First-principles data

- AgZnInTe3 in C2221: DFT-r2SCAN crystallographic density Dx 5.78 g/cm3, ΔE vs. competing phases 11 meV atom⁻¹, cohesion energy 2.69 eV per atom
- P₂Rh₃Sr in C2/m: DFT-PBEsol net magnetization 0.00 μ_B/atom
- Mg15Hf48SnN16 in Fmm2: DFT-r2SCAN calculated band gap Eg 0.00 eV
- (011) CuKS₃Zr surface in Cmcm: DFT-r2SCAN surface formation energy 0.47 J/m^2
- Li₃O₃Sc in P3̄1m: DFT-HSE06 calculated band gap Eg 5.90 eV
- (102) AsAuCu₂Te₄ surface in I4̄2m: r²SCAN+rVV10 surface formation energy 0.38 J/m^2
- AgGaMg₂S₄ in Pmn2₁: r²SCAN+rVV10 net magnetization 0.00 μ_B/atom
- H₂NO₃Rb₃Sn in P1̄: DFT-r2SCAN E_form -1.19 eV per atom
- Sm2Zr2O7 in Fd-3m: DFT-r2SCAN (remark: 4f levels left out) calculated band gap Eg 3.81 eV
- NSbTi₃ in Cmcm: DFT-r2SCAN E_form -1.11 eV per atom
- Fe2InO4 in C2/m: DFT-r2SCAN calculated band gap Eg 0.32 eV
- As₃SiTa₂ in P4̄m2: DFT-r2SCAN net magnetization 0.00 μ_B/atom
- C₇V₈ in P4₃32: DFT-r2SCAN volume per atom 9.5 A^3/atom
- F₆LiTa in R3̄: r²SCAN+rVV10 interband spacing to the next-higher band at the electron band edge 0.07 eV, minimum splitting between the top two valence bands near the VBM 0.00 eV, minimum eigenvalue of the hole effective-mass tensor 12.41 m_0, hole effective mass in the heaviest direction 16.18 m_0, energy separation between the VBM and the opposite-spin valence band edge 0.00 eV, splitting between the top two valence bands at the VBM 0.05 eV
- Cu₆Pt in R3̄m: DFT-r2SCAN E_form -0.05 eV per atom
- Be₂CdSe₃ in Fdd2, P atom occupying a Se lattice site (PSe): r²SCAN, against HSE06's band edges acceptor CTL w.r.t. VBM 0.91 eV, ionization energy of the deepest defect level, measured from the nearer band edge 0.91 eV